Computed values

1. TaMo [Cmme]: LDA density of states within about 0.2 eV of the Fermi level 0.680 states/eV per atom, mean Fermi velocity 5.994 10⁵ m/s
2. MoRh [P$\bar{6}$m2]: WC density of states within about 0.2 eV of the Fermi level 0.950 states/eV per atom, mean Fermi velocity 4.812 10⁵ m/s
3. Y$_{4}$AsP$_{2}$Se [P2/m], (001) biaxial strain, ε = +1.5%: r²SCAN+SOC density of states within about 0.2 eV of the Fermi level 0.213 states/eV per atom, energy relative to the unstrained cell 5.358 meV/atom, mean in-plane stress, positive in tension 2.376 GPa
4. NbRuIrCo [Pmmm], at 3 GPa: PBEsol density of states within about 0.2 eV of the Fermi level 0.829 states/eV per atom, mean Fermi velocity 4.174 10⁵ m/s
5. PdPtAuCu$_{2}$ [Cm], under 10 GPa: rev-vdW-DF2 density of states within about 0.2 eV of the Fermi level 0.424 states/eV per atom
6. Ru$_{3}$Ir [Pmm2]: BLYP density of states within about 0.2 eV of the Fermi level 0.938 states/eV per atom, mean Fermi velocity 5.241 10⁵ m/s
7. TiCu7 [Fm-3m]: HSE06 density of states within about 0.2 eV of the Fermi level 0.507 states/eV per atom, spin polarisation near the Fermi level 25.66 %, largest spin moment on one atom 1.370 μB
8. Zr4W [I4/m], on the lattice of Ti4W: PBEsol density of states within about 0.2 eV of the Fermi level 1.078 states/eV per atom
9. Zr$_{3}$Pb [P6$_{3}$/mmc]: LDA density of states within about 0.2 eV of the Fermi level 0.818 states/eV per atom
10. Nb$_{2}$CrMn [Fm$\bar{3}$m]: r2SCAN density of states within about 0.2 eV of the Fermi level 0.824 states/eV per atom, shear modulus (Hill average) 86.08 GPa, Young's modulus (Hill average) 229.1 GPa, elastic constant C11 417.1 GPa, elastic constant C12 129.6 GPa, elastic constant C44 60.27 GPa
11. tantalum diboride [Pmmn], fixed WB$_{2}$ cell: TM density of states within about 0.2 eV of the Fermi level 0.486 states/eV per atom
12. Sn$_{2}$GeSi [Pmm2], -0.75% uniaxial strain parallel to [010]: PBEsol density of states within about 0.2 eV of the Fermi level 0.071 states/eV per atom, energy relative to the unstrained cell 0.442 meV/atom, uniaxial stress, positive in tension -0.645 GPa